Formula	System	Theory	Remark	Result
CF2 on Si(100)-(2×1) with each dimer atom capped by a single F	coverage 0.85 per nm², intact	RPBE-D3//r2SCAN+rVV10	not checked against measurements; at best metastable, as a reacted form is lower in r2SCAN+rVV10	adsorption energy (negative if bound) -0.15 eV
atomic Cl adsorbed on α-cristobalite SiO2(101) with 4.9 F per nm²	coverage 0.61 per nm²	HSE06-D3//r2SCAN+rVV10	not checked against measurements	adsorption energy (negative if bound) -0.17 eV; adsorption energy with respect to 1/2 Cl2(g) 1.15 eV
Si(nPr)Cl3 adsorbed on 4H-SiC(0001), with one OH on each top Si atom	coverage 1.02 per nm², intact	HSE06-D3//r2SCAN+rVV10	not checked against measurements; an idealized termination	adsorption energy (negative if bound) -0.59 eV
SiCl4 adsorbed on Si-terminated NiSi2(111) precovered with 2.6 Me-amd per nm²	1.54 nm² cell, Me-amd: N,N'-dimethylacetamidinate	rev-vdW-DF2	this method missed its lab check on clean surfaces	adsorption energy E_ads (negative = bound) -0.40 eV
ZnEt2 adsorbed on amorphous HfO2 with 6.7 F per nm²	coverage 0.84 per nm², intact	HSE06-D3//r2SCAN+rVV10	not checked against measurements; one small patch, and a learned potential made the glass; the surface is metastable, as it has a lower form; a bond of the surface opens	adsorption energy (negative if bound) -1.24 eV
HfCl4 adsorbed on bare TiN(100)	coverage 0.86 per nm², intact	rev-vdW-DF2	the same calculation in r2SCAN+rVV10 missed its lab check	adsorption energy (negative if bound) -3.20 eV
SiHCl3 adsorbed on Mo(110), with half a layer of O in threefold hollows (2×1)	coverage 0.89 per nm², intact	rev-vdW-DF2	not checked against measurements; at best metastable, as a reacted form is lower in r2SCAN+rVV10	adsorption energy (negative if bound) -0.45 eV
atomic F adsorbed on hydroxylated α-Al2O3(0001), with 15.3 bridging OH per nm²	coverage 0.73 per nm²	RPBE-D3//r2SCAN+rVV10	not checked against measurements; at best metastable, as a reacted form is lower in r2SCAN+rVV10	adsorption energy (negative if bound) -1.48 eV; adsorption energy with respect to 1/2 F2(g) -0.50 eV
RuOF(ads) on Ru(0001)	-	optB88-vdW//rev-vdW-DF2	the same calculation in rev-vdW-DF2 missed its lab check	adsorption energy E_ads (negative = bound) -4.90 eV; E_form using solid Ru and HF, H2O and H2 gases as references 0.22 eV
CH4 adsorbed on Ge(100)-(2×1), with one OH and one H on each dimer, and every OH on the same side of the row	coverage 0.78 per nm², intact	RPBE-D3//r2SCAN+rVV10	not checked against measurements	adsorption energy (negative if bound) -0.16 eV
(CH3)3CNH2 surface species on an Al3Ta(110) slab with aluminum termination	-	optB88-vdW//rev-vdW-DF2	the same calculation in rev-vdW-DF2 missed its lab check	adsorption energy E_ads (negative = bound) -1.23 eV; formation energy referenced to gas-phase CH4, NH3 and H2 1.37 eV
atomic F adsorbed on fluorinated rutile GeO2(110), with 5.6 terminal F and 5.6 bridging F per nm²	coverage 0.93 per nm²	RPBE-D3//r2SCAN+rVV10	not checked against measurements; depends on the slab's thickness	adsorption energy (negative if bound) -0.15 eV; adsorption energy with respect to 1/2 F2(g) 0.83 eV